Rb2SnBr2Cl4 (space group I4/mmm)
functional: PW91
remark: doubtful: it includes the strain energy of another functional's geometry
mixing enthalpy with respect to Fm-3m Rb2SnBr6 and Fm-3m Rb2SnCl6: 3.708 meV/atom